Simulation summary

We ran HISS on orthorhombic O4 Pb1 Sr3 (space group Amm2, #38) (+1.5% biaxial strain in the (100) plane) and found that its computed electronic band gap is 3.1 eV.
When trigonal Co3 Ni2 Pt1 (space group P3m1, #156) is calculated with HSEsol, the computed electronic band gap is 0.0 eV.
We ran AM05 on RbNaZnS2 (space group C2/c) (+5.4% shear strain between [010] and [100]) and found that its computed electronic band gap is 2.4 eV.
We ran HSE06 on Al2BP2As (space group I-4m2) (-2.4% biaxial strain in the (001) plane) and found that its computed electronic band gap is 1.5 eV.
We ran LDA on tetragonal ordered ScAuSn0.5Ge0.5 (space group P-4m2, #115) and found that its computed electronic band gap is 0.2 eV.
Experiment gives CaF2 (Fm-3m) a band gap of 11.8 eV (indirect). We ran AM05 on CaF2 (space group Pnnm) and found that its computed electronic band gap is 7.0 eV.
We ran HSE06 on HfZrPtS6 (space group Cm) and found that its computed electronic band gap is 1.9 eV.
We ran evGW0@r2SCAN on monoclinic Ag1 K1 O2 (space group C2/c, #15) and found that its computed electronic band gap is 4.0 eV.
When trigonal S5 Se1 Sn1 Zr2 (space group P3m1, #156) (at 2 GPa) is calculated with HSE06+D3(BJ), the computed electronic band gap is 1.0 eV.
We ran LDA on ZrFeRhGa (space group F-43m) and found that its computed electronic band gap is 0.0 eV.
When PbCd3Se4 (space group Cm) is calculated with HSE06, the computed electronic band gap is 1.6 eV.
When orthorhombic Ba1 Ga1 Ge1 Sr1 (space group Amm2, #38) is calculated with HSE06, the computed electronic band gap is 0.0 eV.
Measurements on unstrained TaN (ε, hexagonal, P-62m) find a band gap of 0 eV (a metal, no gap). When θ-TaN (-1.5% biaxial strain in the (10-10) plane) is calculated with HSE06 (remark: doubtful), the computed electronic band gap is 0.2 eV.
We ran HSE06 on trigonal ordered In0.25Ga0.75P0.5Sb0.5 (space group P3m1, #156) (+3% biaxial strain in the (0001) plane) and found that its computed electronic band gap is 0.0 eV.
We ran HSE06 on trigonal F6 Li2 Te1 (space group P-31m, #162) and found that its computed electronic band gap is 5.5 eV.
We ran PBEsol on orthorhombic Hf1 O4 Sn1 (space group Cmmm, #65) (at 3 GPa) and found that its computed electronic band gap is 2.4 eV.
When rhombohedral ordered Ge0.5Si0.5C (space group R3m, #160) (at 5 GPa) is calculated with HSE06, the computed electronic band gap is 1.1 eV.
We ran r2SCAN0 on rhombohedral Ba1 K2 Mo2 O8 (space group R-3m, #166) and found that its computed electronic band gap is 7.1 eV.
We ran SCAN+rVV10 on TiGeO4 (space group I-4m2) (-2% biaxial strain in the (001) plane) and found that its computed electronic band gap is 3.0 eV.
When tetragonal ordered Mg0.2Hg0.8Se (space group I-4m2, #119) (on the lattice of MgHg4S5) is calculated with HISS, the computed electronic band gap is 1.0 eV.
We ran PBEsol0 on orthorhombic ordered Zr0.5Ti0.25Hf0.25O2 (space group Imm2, #44) and found that its computed electronic band gap is 4.9 eV.
When tetragonal F2 Mn2 O1 Sr2 Te2 (space group I4/mmm, #139) (-0.5% uniaxial strain along [110]) is calculated with r2SCAN, the computed electronic band gap is 1.2 eV.
We ran HSE06 on monoclinic C1 Si4 Sn1 (space group Cm, #8) and found that its computed electronic band gap is 0.0 eV.
Experiment gives Al1 Zr1 (Cmcm) a band gap of 0 eV (metallic, no gap). We ran HSE12s on orthorhombic Al1 Zr1 (space group Pnma, #62) and found that its computed electronic band gap is 0.0 eV.
We ran r2SCAN0 on monoclinic Mg1 O4 S2 V2 (space group C2/m, #12) and found that its computed electronic band gap is 3.2 eV.
We ran DSH on CsRb2KS2 (space group P-4m2) and found that its computed electronic band gap is 4.4 eV.
We ran MS0 on monoclinic ordered K1.5Rb0.5GeAs2 (space group Cm, #8) (+2% uniaxial strain along [100], other dimensions held) and found that its computed electronic band gap is 1.3 eV.
When trigonal As2 Sr2 Zn1 (space group P3m1, #156) is calculated with N12-SX, the computed electronic band gap is 0.3 eV.
We ran HSE06 on monoclinic Be1 Cu1 In1 Se3 (space group Cm, #8) and found that its computed electronic band gap is 1.4 eV.
When trigonal Hf3 S1 Se2 Te3 (space group P3m1, #156) (-1.5% biaxial strain in the (0001) plane) is calculated with r2SCAN, the computed electronic band gap is 0.0 eV.
When Ga6PAs5 (space group P-4m2) (on the lattice of Al6PAs5) is calculated with HSE06, the computed electronic band gap is 1.5 eV.
We ran GW (G0W0 from HSE06) on orthorhombic Li1 S1 Se1 Tl1 (space group I2_12_12_1, #24) and found that its computed electronic band gap is 2.3 eV.